Simulation summary

Compound; Space group; System; measured; Functional; Remark; Result
O2Sc5; P-1, triclinic; -; -; DFT (r2SCAN); -; "cell parameter a 5.535 angstrom; cell parameter along the b axis 6.126 angstrom; lattice constant c 7.648 angstrom"
AgCs2S4V; Fddd, orthorhombic; Sn_V center, 25% Sn doping; -; DFT-PBEsol; -; "cell parameter a 5.863 angstrom; cell parameter along the b axis 13.82 angstrom; lattice constant c 24.08 angstrom; average distance from the dopant site to its 4 nearest neighbors 2.400 angstrom; lattice volume change on a per-atom basis 2.012 %"
thortveitite-type scandium pyrogermanate; C2/m, monoclinic; Rh_Sc center, site fraction 1/6; -; hybrid DFT (HSE06); -; "cell parameter a 6.510 angstrom; cell parameter along the b axis 8.680 angstrom; lattice constant c 4.900 angstrom; average distance from the dopant site to its 6 nearest neighbors 2.050 angstrom; lattice volume change on a per-atom basis -1.279 %"
dinickel germanide; P6_3/mmc, hexagonal; Pt_Ni center (14-fold site), site fraction 1/24; -; DFT (r2SCAN); -; "cell parameter a 3.994 angstrom; lattice constant c 5.069 angstrom; average distance from the dopant site to its 14 nearest neighbors 2.659 angstrom; lattice volume change on a per-atom basis 1.440 %"
HfN2Sn2Zr3; P3m1, trigonal; -; -; DFT (r2SCAN); -; "cell parameter a 3.296 angstrom; lattice constant c 14.61 angstrom"
AtNTh; P4/nmm, tetragonal; -; -; r²SCAN+D3(BJ); -; "cell parameter a 4.135 angstrom; lattice constant c 9.667 angstrom"
ordered Sn0.8Ge0.2Te; I4, tetragonal; Au_Ge center, site fraction 1/4; -; DFT (r2SCAN); -; "cell parameter a 9.903 angstrom; lattice constant c 6.374 angstrom; average distance from the dopant site to its 5 nearest neighbors 2.980 angstrom; lattice volume change on a per-atom basis -1.635 %"
SnSi7C2Ge6; Cm; P substituting for C (4-fold site), 1 in 6; -; DFT-PBEsol; -; "cell parameter a 6.603 angstrom; cell parameter along the b axis 3.811 angstrom; lattice constant c 24.91 angstrom; avg. dopant–NN distance 2.247 angstrom; lattice volume change on a per-atom basis 2.063 %"
Rb2KVOF5; I4mm; Ba substituting for Rb, 1 in 6; -; DFT-PBEsol; doubtful: the cell's symmetry or starting geometry may have kept it from a lower structure; "cell parameter a 6.202 angstrom; lattice constant c 8.795 angstrom; average distance from the dopant site to its 12 nearest neighbors 2.967 angstrom; lattice volume change on a per-atom basis -0.915 %"
Hf2MgNi2; -; slab cut parallel to the (100) plane, ca. 7 Å thick, in the ordered crystal's own setting; -; DFT-PBEsol; -; "cell parameter a 3.161 angstrom; cell parameter along the b axis 7.197 angstrom; ⟨dNN⟩ 2.551 angstrom; z_max − z_min of the atomic positions 5.678 angstrom"
Cd6S4SeTe; R3, rhombohedral; -; -; DFT (r2SCAN); -; "cell parameter a 7.389 angstrom; lattice constant c 20.87 angstrom"
Ge2Ni5Ru2Si2; P3m1, trigonal; -; -; DFT (r2SCAN); -; "cell parameter a 3.944 angstrom; lattice constant c 10.10 angstrom"
B6Ni12Sr; R-3m, rhombohedral; -; a = 9.59, c = 7.455 Å; DFT (r2SCAN); -; "cell parameter a 9.517 angstrom; lattice constant c 7.368 angstrom"
HfS3TeZr; P-3m1, trigonal; Br_S center (site 3 of 3), site fraction 1/18; -; r²SCAN+D3(BJ); -; "cell parameter a 3.718 angstrom; lattice constant c 24.69 angstrom; average distance from the dopant site to its 3 nearest neighbors 2.813 angstrom; lattice volume change on a per-atom basis 0.501 %"
Al3FeSi2Y3; P-62m, hexagonal; -; -; DFT (r2SCAN); -; "cell parameter a 6.867 angstrom; lattice constant c 4.175 angstrom"
AgSn5Sb4; Fmmm; Al substituting for Sn (next to 1 Ag and 5 Sb), 1 in 15; -; DFT (r2SCAN); -; "cell parameter a 6.035 angstrom; cell parameter along the b axis 6.050 angstrom; lattice constant c 30.34 angstrom; average distance from the dopant site to its 6 nearest neighbors 2.926 angstrom; lattice volume change on a per-atom basis -1.140 %"
Ga4PdRh2Y; R-3m, rhombohedral; -; -; DFT (r2SCAN); -; "cell parameter a 4.219 angstrom; lattice constant c 25.75 angstrom; density ρ 8.535 g/cm^3; ⟨dNN⟩ 2.616 angstrom; shortest interatomic distance 2.541 angstrom"
Mg2NaP2Rb; P4mm, tetragonal; Ba_Rb center, site fraction 1/8; -; DFT (r2SCAN); -; "cell parameter a 4.373 angstrom; lattice constant c 7.859 angstrom; average distance from the dopant site to its 13 nearest neighbors 3.662 angstrom; lattice volume change on a per-atom basis -0.586 %"
In5Rh; I4/mcm, tetragonal; Sn_In center (10-fold site), site fraction 1/20; -; DFT (r2SCAN); -; "cell parameter a 7.086 angstrom; lattice constant c 10.80 angstrom; average distance from the dopant site to its 2 nearest neighbors 2.676 angstrom; lattice volume change on a per-atom basis 0.319 %"
CrGa4; R-3m, rhombohedral; Ti_Cr center, site fraction 1/5; -; DFT (r2SCAN); -; "cell parameter a 8.019 angstrom; lattice constant c 4.909 angstrom; average distance from the dopant site to its 8 nearest neighbors 2.533 angstrom; lattice volume change on a per-atom basis 3.772 %"
AuGa4Pt3Sr2; C222, orthorhombic; Al_Ga center (site 1 of 3), site fraction 1/12; -; DFT (r2SCAN); -; "cell parameter a 6.303 angstrom; cell parameter along the b axis 6.431 angstrom; lattice constant c 9.972 angstrom; average distance from the dopant site to its 4 nearest neighbors 2.544 angstrom; lattice volume change on a per-atom basis -0.049 %"
iron digermanide; I4/mcm, tetragonal; -; a = 5.9, c = 4.94 Å (tetragonal); DFT (r2SCAN); -; "cell parameter a 5.925 angstrom; lattice constant c 4.911 angstrom"
tritin tetroxide; P2_1/c, monoclinic; Fe_Sn center (3-fold site), site fraction 1/12; -; r²SCAN+rVV10; -; "cell parameter a 8.026 angstrom; cell parameter along the b axis 4.841 angstrom; lattice constant c 5.783 angstrom; average distance from the dopant site to its 3 nearest neighbors 1.888 angstrom; lattice volume change on a per-atom basis -0.945 %"
Ag8P; I4/mmm, tetragonal; -; -; DFT (r2SCAN); -; "cell parameter a 8.648 angstrom; lattice constant c 4.116 angstrom; density ρ 9.643 g/cm^3; ⟨dNN⟩ 2.868 angstrom; shortest interatomic distance 2.864 angstrom"
Zr2NbPd; P4/mmm; -; -; DFT (r2SCAN); -; "cell parameter a 3.368 angstrom; lattice constant c 6.810 angstrom; density ρ 8.205 g/cm^3; ⟨dNN⟩ 2.926 angstrom; shortest interatomic distance 2.924 angstrom"
AsCuSiZr; P4/nmm, tetragonal; -; a = 3.674, c = 9.571 Å (AsCuSiZr type); DFT (r2SCAN); -; "cell parameter a 3.649 angstrom; lattice constant c 9.728 angstrom; density ρ 6.611 g/cm^3; ⟨dNN⟩ 2.588 angstrom; mean interatomic distance between silicon and its 8 nearest neighbouring atoms 2.699 angstrom"
Ba4Cl4Si; C2/m, monoclinic; -; -; DFT (r2SCAN); -; "cell parameter a 15.63 angstrom; cell parameter along the b axis 4.734 angstrom; lattice constant c 11.57 angstrom"
Al3Cu2; P-3m1, trigonal; Rh_Al center (6-fold site), site fraction 1/18; -; DFT (r2SCAN); -; "cell parameter a 4.117 angstrom; lattice constant c 4.949 angstrom; average distance from the dopant site to its 6 nearest neighbors 2.643 angstrom; lattice volume change on a per-atom basis -0.148 %"
Cu2Pd7; P-31m, trigonal; Zn_Cu center, 16.7% Zn doping; -; DFT (r2SCAN); -; "cell parameter a 4.734 angstrom; lattice constant c 6.628 angstrom; average distance from the dopant site to its 12 nearest neighbors 2.708 angstrom; lattice volume change on a per-atom basis 0.281 %"
Co6NbTi; P-6m2, hexagonal; -; -; DFT-PBEsol; -; "cell parameter a 5.063 angstrom; lattice constant c 4.071 angstrom"
SiSn2Ti3Zr3; P-62m, hexagonal; -; -; DFT (r2SCAN); -; "cell parameter a 7.284 angstrom; lattice constant c 3.882 angstrom"
NbPd12Sn3; P4/mmm; As substituting for Sn (site 2 of 2), 1 in 6; -; DFT (r2SCAN); -; "cell parameter a 3.973 angstrom; lattice constant c 15.96 angstrom; average distance from the dopant site to its 12 nearest neighbors 2.831 angstrom; lattice volume change on a per-atom basis -0.498 %"